First-principles data

We ran LAK on r2SCAN geometries on a Zn atom (bonded to 4 O and 1 H; to 4 O without the defect; 1.90 Å from the defect) at an O vacancy holding one H (charge +1; as H on metal; the missing O was bonded to 2 In, 1 Ga and 1 Zn; nearest metals Ga at 1.8 Å, Zn at 2.0 Å, In at 2.5 Å, In at 3.1 Å and In at 3.7 Å) in low-density non-crystalline InGaZnO$_{4}$ (mass density 5.24 g/cm³) (remark: such values missed their lab check; a learned potential made the glass) and found that its zinc-67 quadrupolar coupling C_Q is 34.6 MHz.